Calculated properties

compound, case, method, remark, ¹⁷O NMR quadrupolar coupling parameter C_Q [MHz], quadrupolar asymmetry
amorphous InGaZnO₄, "O atom (neighbours Ga at 1.80 Å (which has 4 O), Ga at 1.92 Å (5 O), In at 2.05 Å (6 O); 3.41 Å from the defect) at an O vacancy (charge +2; the missing O was bonded to 2 Ga and 1 Zn; nearest metals Ga at 2.3 Å, Zn at 2.6 Å, Ga at 3.0 Å, Ga at 3.4 Å and Zn at 3.4 Å)", HSE06 on r2SCAN geometries, such values missed their lab check; a learned potential made the glass, 4.76, 0.25